CuZn (space group Pm-3m), cleavage on the (110) plane, cut between atomic planes 2.06 Å apart, with Cu and Zn outermost on both sides by r²SCAN → surface broken bond density Db 66.4 per nm², longitudinal elastic constant normal to the plane 248 GPa
monoclinic zirconium oxide (ZrO₂) (space group P2₁/c, no. 14), (010) cleavage, baddeleyite structure, axes a < b < c, β = 99°, cut between atomic planes 0.08 Å apart, with O outermost on both sides by r²SCAN → surface broken bond density Db 29.5 per nm², longitudinal elastic constant normal to the plane 399 GPa
SiO2 (space group P3121), cleavage on the (10-10) plane, α-quartz structure, cut between atomic planes 0.61 Å apart, with Si outermost on one side and O on the other by r²SCAN → surface broken bond density Db 7.5 per nm², longitudinal elastic constant normal to the plane 85 GPa
orthorhombic palladium silicide (PdSi) (space group Pnma, no. 62), (100) cleavage, MnP-type structure, axes b < a < c, cut between atomic planes 0.83 Å apart, with Si outermost on both sides by r²SCAN → surface broken bond density Db 37.8 per nm², longitudinal elastic constant normal to the plane 261 GPa